Simulation summary

We ran GGA-PBEsol on PdRhCo3 [Cmmm] and found that its heat of formation is 0.09 eV per atom.